First-principles data

Crystal  Space group  Functional  Result
lanthanum nickel palladium antimonide (La2NiPd3Sb4)  #115  r²SCAN  average Bader charge of La 1.60 e; average Bader charge of Ni -0.30 e; average Bader charge of Pd -0.76 e; average Bader charge of Sb -0.16 e
sodium lutetium selenide (NaLuSe2)  #166  r²SCAN+rVV10  average Bader charge of Na 0.86 e; average Bader charge of Lu 1.92 e; average Bader charge of Se -1.39 e
CsAl(NH2)4  P4/n  r²SCAN+rVV10  average Bader charge of Cs 0.84 e; average Bader charge of Al 2.52 e; average Bader charge of N -1.57 e; average Bader charge of H 0.36 e
lead titanium sulfide (PbTi4S8)  #166  r²SCAN  average Bader charge of Pb 1.26 e; average Bader charge of Ti 1.80 e; average Bader charge of S -1.06 e
zirconium antimonide (ZrSb)  #63  r²SCAN  average Bader charge of Zr 1.25 e; average Bader charge of Sb -1.25 e
Tl2PdAs2Se6  P-3  r²SCAN+rVV10  average Bader charge of Tl 0.59 e; average Bader charge of Pd 0.34 e; average Bader charge of As 0.48 e; average Bader charge of Se -0.41 e
Ca2Pt3AuSn4  P-4m2  r²SCAN  average Bader charge of Ca 1.47 e; average Bader charge of Pt -1.38 e; average Bader charge of Au -0.88 e; average Bader charge of Sn 0.52 e
K3CeBi3S8  R-3m  r²SCAN+rVV10  average Bader charge of K 0.82 e; average Bader charge of Ce 1.95 e; average Bader charge of Bi 1.40 e; average Bader charge of S -1.07 e
Cs3Ta5O14  P31m  r²SCAN  average Bader charge of Cs 0.90 e; average Bader charge of Ta 2.87 e; average Bader charge of O -1.22 e
C16H12Cl4N2  #14  r²SCAN+rVV10  average Bader charge of C 0.11 e; average Bader charge of H 0.07 e; average Bader charge of N -0.82 e; average Bader charge of Cl -0.22 e
Ta-Nb-Rh compound Ta4NbRh5  #123  r²SCAN  average Bader charge of Ta 1.09 e; average Bader charge of Nb 1.02 e; average Bader charge of Rh -1.07 e
dysprosium nickel arsenide (Dy2NiAs2)  #194  r²SCAN  average Bader charge of Dy 1.69 e; average Bader charge of Ni -0.43 e; average Bader charge of As -1.47 e
calcium manganese titanium oxide (Ca4Mn3TiO10)  #1  r²SCAN+U  average Bader charge of Ca 1.59 e; average Bader charge of Mn 1.65 e; average Bader charge of Ti 2.23 e; average Bader charge of O -1.35 e
scandium zirconium molybdenum oxide (Sc2ZrMoO8)  #65  r²SCAN  average Bader charge of Sc 2.14 e; average Bader charge of Zr 2.70 e; average Bader charge of Mo 2.92 e; average Bader charge of O -1.24 e
Mg-Au-Ga compound Mg8Au2Ga  #12  r²SCAN  average Bader charge of Mg 1.44 e; average Bader charge of Au -4.08 e; average Bader charge of Ga -3.34 e
barium lanthanum yttrium telluride (Ba3La3YTe8)  #166  r²SCAN+rVV10  average Bader charge of Ba 1.33 e; average Bader charge of La 1.66 e; average Bader charge of Y 1.85 e; average Bader charge of Te -1.35 e